When WMoSn2O10 [Pm, No. 6] is calculated with r2SCAN+SOC, the electron effective mass m* is 1.50 m_e.

We ran DFT-PBE on 1T-hafnium disulphide and found that its electron effective mass m* is 0.59 m_e.

We ran DFT (LDA) on GaTeCl [Pnnm, No. 58] and found that its electron effective mass m* is 0.26 m_e.

We ran RPBE on an isolated sheet of Mo4TeSeS6 and found that its electron effective mass m* is 0.68 m_e.

We ran DFT-PBEsol on cubic Sr2NiWO6 [Fm-3m] (remark: doubtful) and found that its electron effective mass m* is 0.65 m_e.

When tin(IV) sulfide [Fdd2, No. 43] is calculated with DFT (LDA) (remark: doubtful: it relaxed to a cell whose proportions differ from the given one's by over 8%), the electron effective mass m* is 0.23 m_e.

We ran PBE+D3(BJ) on Sb2SSeTe [R3m, No. 160] and found that its electron effective mass m* is 0.12 m_e.

When Sn2Ge2S3Te [Pm, No. 6] is calculated with rev-vdW-DF2, the electron effective mass m* is 0.38 m_e.

When an isolated sheet of MoSnHfS6 is calculated with DFT-PBE (remark: doubtful: the gap is so narrow that the bands may be inverted), the electron effective mass m* is 0.43 m_e.

We ran DFT-PBEsol on MgHgS2 [P-4m2] and found that its electron effective mass m* is 0.15 m_e.

When GeBi2Se4 [R3m, No. 160] is calculated with r2SCAN+rVV10, the electron effective mass m* is 0.57 m_e.

We ran PBE+D3(BJ) on ZrTiHf2S8 [P2/m, No. 10] (remark: doubtful) and found that its electron effective mass m* is 0.59 m_e.

When Ge2AsP [Cm, No. 8] is calculated with DFT (LDA) (remark: doubtful: the gap is so narrow that the bands may be inverted), the electron effective mass m* is 0.13 m_e.

We ran MS2 on Al4RuOs [C2/m, No. 12] (remark: doubtful: the gap is so narrow that the bands may be inverted) and found that its electron effective mass m* is 0.81 m_e.

When PtCs2Cl5F [I4mm, No. 107] is calculated with DFT (LDA), the electron effective mass m* is 0.75 m_e.

When Zn2Mg3O5 [C2/m, No. 12] is calculated with PBE+D3(BJ), the electron effective mass m* is 0.27 m_e.